Computed values

CsMg₂RhSb₃O₁₁(OH) (space group No. 2) / DFT (r2SCAN) / bulk elastic modulus 106 GPa
Mg₃Zn₅Pt₄O₁₆ (space group No. 3), (010) surface plane / DFT (r2SCAN) (remark: may be polar) / surface formation energy 1.83 J/m^2
SnSe2 (space group Pnma) / the study of doping limits (r2SCAN+rVV10, against HSE06's band edges) / Fermi-level limit for hole doping, measured upward from the top of the valence band 0.35 eV / n-type doping limit below the conduction band minimum -0.70 eV
Na₂SrLa₂CdTe₂O₁₂ (space group No. 1) / DFT (r2SCAN) / ρ_calc 5.99 g/cc / E_hull (compound itself excluded from the hull) -5 meV atom⁻¹ / cohesive energy 4.85 eV/atom
Mg₅OsTe₃₆O₇₈ (space group No. 143) / DFT (r2SCAN) / net magnetization 0.00 μ_B/atom
Sr3GeO (space group Pnma) / hybrid DFT (HSE06) / calculated Eg (direct) 0.78 eV / calculated SOC-corrected band gap 0.74 eV
RhZnP (space group No. 62) / DFT (r2SCAN) / bulk elastic modulus 153 GPa
Zr2BeAl3 (space group R-3m) / DFT (r2SCAN) / mean energy for a set of vacant lattice sites 2.33 eV
InHf₄N₃ (space group No. 194) / DFT (r2SCAN) / atomic volume 14.1 Å³/atom
AgBiS₂ (space group No. 62), (001) surface plane / r2SCAN+rVV10 / ionization energy 5.91 eV
GaSi3C3N (space group R3m) / DFT (r2SCAN) / E_hull (compound itself excluded from the hull) 52 meV atom⁻¹
Al3RuO6 (space group R-3c) / DFT (r2SCAN) / bulk elastic modulus 257 GPa
calcite-type InBO3 (space group R-3c) / DFT (r2SCAN) / calculated Eg (direct) 4.04 eV
Hf2GeB2 (space group P63/mmc), (0001) surface / DFT (r2SCAN) / surface formation energy 2.38 J/m^2
ZrSn3O8 (space group Pmn21), (041) surface / DFT (r2SCAN) / surface formation energy 1.34 J/m^2
TiSn₃Ge₄O₁₂ (space group No. 148) / DFT (r2SCAN) / atomic volume 15.2 Å³/atom
spinel CdAl₂O₄ / hybrid DFT (HSE06) / calculated Eg (direct) 4.50 eV / ρ_calc 5.22 g/cc / E_hull (compound itself excluded from the hull) 10 meV atom⁻¹
Hg3Mo8Se16 (space group P-3m1) / r2SCAN+rVV10 / shear modulus G 23 GPa / elastic modulus (E) 58 GPa
Zr₃Ni₃As₄ (space group No. 220) / r2SCAN+rVV10 / shear modulus G 79 GPa / elastic modulus (E) 202 GPa
RbYS₂ (space group No. 166) / r2SCAN+rVV10 / bulk elastic modulus 49 GPa
KCuU2V2O12 (space group P21/c), N on O's site / r2SCAN, against HSE06's band edges / EA − EV of the dopant 0.85 eV / distance of the deepest charge transition level from the closer band edge 0.85 eV
K₂HgSe (space group No. 225) / r2SCAN+rVV10 / bulk elastic modulus 22 GPa
NiTeO3 (space group P6322) / r2SCAN+U / shear modulus G 20 GPa / elastic modulus (E) 49 GPa
Zn₂Si₃O₈ (space group No. 212) / hybrid DFT (HSE06) / calculated E_gap 6.13 eV
InPaO₃ (space group No. 160), spin-restricted / DFT (r2SCAN) / ρ_calc 7.86 g/cc / cohesive energy 6.30 eV/atom
Ni₇Pd (space group No. 225), Hᵢ / DFT (r2SCAN) / interstitial hydrogen binding energy -0.09 eV / excess volume of the cell with one added H atom over the pristine cell 2.4 Å^3
CoAl₆ (space group No. 63), (100) surface plane, spin-restricted / DFT (r2SCAN) / surface formation energy 1.08 J/m^2
Hg₂CdTe₃ (space group No. 9) / r2SCAN+rVV10 / shear modulus G 13 GPa / elastic modulus (E) 36 GPa
WSi₂N₄ (space group No. 187) / r2SCANh / E_form -1.12 eV/atom
Ag₂Ge₂O₇ (space group No. 15) / hybrid DFT (HSE06) / calculated Eg (direct) 1.86 eV
Y₂Ni₃Ga (space group No. 194) / DFT (r2SCAN) / ρ_calc 7.33 g/cc / E_hull (compound itself excluded from the hull) 34 meV atom⁻¹ / cohesive energy 4.66 eV/atom / density of states at the Fermi level 0.69 per eV per atom
TlSe-type TlInTe₂, (310) surface plane / DFT (r2SCAN) / surface formation energy 0.24 J/m^2